First-principles data

| Compound | Case | Theory | Remark | Result |
|---|---|---|---|---|
| isolated neutral Al–Mn diatomic system | lowest state found, φ defined by V(r) = (Z_1Z_2e²/4πε_0r)φ(r) | scalar-relativistic r2SCAN | not checked against measurements | screening function φ(1.6 Å) 0.00136; screening function φ(1.8 Å) 0.000407; screening function φ(2 Å) -0.000109; screening function φ(2.2 Å) -0.000339 |
| an isolated pair of neutral Mg and V atoms | lowest electronic state found, the interaction energy over the bare nuclei's repulsion | scalar-relativistic r2SCAN | not checked against measurements | screening function φ(0.15 Å) 0.365; screening function φ(0.2 Å) 0.278; screening function φ(0.25 Å) 0.218; screening function φ(0.3 Å) 0.178; screening function φ(0.35 Å) 0.146; screening function φ(0.4 Å) 0.116 |
| an isolated pair of neutral Mg and Mo atoms | lowest electronic state found, the interaction energy over the bare nuclei's repulsion | scalar-relativistic r2SCAN | not checked against measurements | screening function φ(1.1 Å) 0.00996; screening function φ(1.2 Å) 0.00722; screening function φ(1.3 Å) 0.00523; screening function φ(1.4 Å) 0.00385; screening function φ(1.5 Å) 0.00291; screening function φ(1.6 Å) 0.00222 |
| an isolated pair of neutral Ne and Ir atoms | lowest electronic state found, the interaction energy over the bare nuclei's repulsion | scalar-relativistic r2SCAN | not checked against measurements; lacks spin-orbit coupling, which matters here | screening function φ(1.5 Å) 0.00109; screening function φ(1.6 Å) 0.000741; screening function φ(1.8 Å) 0.000391; screening function φ(2 Å) 0.000195; screening function φ(2.2 Å) 9.27e-05; screening function φ(2.4 Å) 4.37e-05 |
| an isolated pair of neutral Ga and Os atoms | lowest electronic state found, the interaction energy over the bare nuclei's repulsion | scalar-relativistic r2SCAN | not checked against measurements | screening function φ(0.8 Å) 0.0109; screening function φ(0.9 Å) 0.00741 |
| isolated neutral Si–Zn diatomic system | lowest state found, φ defined by V(r) = (Z_1Z_2e²/4πε_0r)φ(r) | scalar-relativistic r2SCAN | not checked against measurements | screening function φ(1.1 Å) 0.00719; screening function φ(1.2 Å) 0.00518; screening function φ(1.3 Å) 0.00370; screening function φ(1.4 Å) 0.00259; screening function φ(1.5 Å) 0.00175; screening function φ(1.6 Å) 0.00110 |
| isolated neutral Ni–Cs diatomic system | lowest state found, φ defined by V(r) = (Z_1Z_2e²/4πε_0r)φ(r) | scalar-relativistic r2SCAN | not checked against measurements | screening function φ(0.3 Å) 0.126; screening function φ(0.35 Å) 0.0987; screening function φ(0.4 Å) 0.0792; screening function φ(0.45 Å) 0.0630; screening function φ(0.5 Å) 0.0499; screening function φ(0.6 Å) 0.0327 |
| isolated neutral As–Pd diatomic system | lowest state found, φ defined by V(r) = (Z_1Z_2e²/4πε_0r)φ(r) | scalar-relativistic r2SCAN | not checked against measurements | screening function φ(0.3 Å) 0.129; screening function φ(0.35 Å) 0.100; screening function φ(0.4 Å) 0.0804; screening function φ(0.45 Å) 0.0651; screening function φ(0.5 Å) 0.0514; screening function φ(0.6 Å) 0.0331 |